| compound | symmetry | case | theory | result |
|---|---|---|---|---|
| BaAlO(BO3) | C2/c | - | a learned potential, on slabs that it relaxed and DFT didn't | mean surface energy of the equilibrium shape, from slabs that a learned potential relaxed and DFT didn't 0.59 J/m²; share of the equilibrium shape on its main form of face, from slabs that a learned potential relaxed and DFT didn't 43 %; flatness of the equilibrium shape, from slabs that a learned potential relaxed and DFT didn't 1.54; elongation of the equilibrium shape, from slabs that a learned potential relaxed and DFT didn't 2.61; sphericity of the equilibrium shape, from slabs that a learned potential relaxed and DFT didn't 0.75 |
| Li3CuTe2 | Ibam | interstitial H | r2SCAN, against HSE06's band edges | defect's donor level, below the conduction-band bottom 1.94 eV; defect's acceptor level, above the valence-band top 0.68 eV; defect's deepest level, from the nearer band edge 0.68 eV |
| Ni21Sn2P6 | Fm-3m, #225 | - | r²SCAN | formation energy -0.40 eV per atom |
| NbGeSb | P4/nmm | no spin | r2SCAN+rVV10 | formation energy -0.41 eV per atom |
| ScAlF6 (11-20) | R-3, #148 | - | r2SCAN+rVV10 | surface energy 1.07 J/m² |
| Tl3TaSe4 | I-43m | - | r²SCAN | formation energy -0.71 eV per atom |
| CsNiAs | Pnma, #62 | - | r²SCAN | density 4.84 g/cm³; energy above competing phases 6 meV/atom; cohesive energy 3.18 eV/atom; states at Fermi level 0.47 per eV per atom |
| La3Ga | Pm-3m | (110) surface | GGA-PBE | work function 2.60 eV |